Calculations on neutral Va_Nb (next to 3 Nb and 5 W) in intermetallic Nb11W5 in Pm-3m (cell size N_atoms = 32) with r²SCAN+SOC yield an electronic DOS in a window of about ±0.4 eV centered on the Fermi energy of 0.936 states/eV per atom.

With rMS-RPBEl, we obtain for Au substituting for Rh in Ru2RhAl3 in P4/mmm (1 in 4) an electronic DOS in a window of about ±0.4 eV centered on the Fermi energy of 0.499 states/eV per atom.

With r²SCAN+SOC, we obtain for BaSrZn2SiSn in P3m1 an electronic DOS in a window of about ±0.4 eV centered on the Fermi energy of 0.269 states/eV per atom.

Calculations on a neutral B vacancy in MgNi3B in Pm-3m (35-atom cell) with hybrid DFT (HSE06) (remark: doubtful: the average over energy may be far from the value at the Fermi level itself, and can even change the other way) yield an electronic DOS in a window of about ±0.4 eV centered on the Fermi energy of 0.391 states/eV per atom.

Calculations on neutral H_i in tantalum aluminum silicide Ta5AlSi2 in I4/mcm (cell size N_atoms = 32) with AM05 yield an electronic DOS in a window of about ±0.4 eV centered on the Fermi energy of 0.287 states/eV per atom.

With DFT (PBEsol), we obtain for intermetallic Fe2NiPt4In in Fmmm an electronic DOS in a window of about ±0.4 eV centered on the Fermi energy of 0.739 states/eV per atom, a degree of spin polarisation around E_F of -37.29 %, a largest on-site spin moment of 3.045 μB and an E_mix (ref. Fe3Pt4In and Ni3Pt4In, both Pmmm) of -32.00 meV atom⁻¹.

With HSE06+D3(BJ), we obtain for As substituting for Se (2-fold site) in PtTeSe4 in C2/m (1 in 24) an electronic DOS in a window of about ±0.4 eV centered on the Fermi energy of 0.237 states/eV per atom.

With DFT (PBEsol), we obtain for the zirconium tantalum niobium germanide Zr2TaNbGe2 in Immm an electronic DOS in a window of about ±0.4 eV centered on the Fermi energy of 0.510 states/eV per atom.